Computed values

MgCdS2 in I-42d, #122 was studied in DFT-PBEsol, where its elastic constant C33 equals 73.44 GPa and its elastic constant C44 equals 26.41 GPa.